Simulation summary

1. orthorhombic GaSCl [Amm2], biaxially strained by +1.5% in the (001) plane: PET-OMAD-S+D3(BJ) (machine-learned potential) (remark: doubtful: it relaxed to a cell whose proportions differ from the given one's by over 8%) energy difference ΔE with respect to the unstrained lattice 2.566 meV per atom, avg. in-plane stress (+ = tension) 1.137 GPa
2. trigonal Pt₂Al₃ [P3̄m1], +1.5% [0001]/[11̄00] shear strain: MEAM (force field) energy difference ΔE with respect to the unstrained lattice 0.045 meV per atom, shear stress τ 0.067 GPa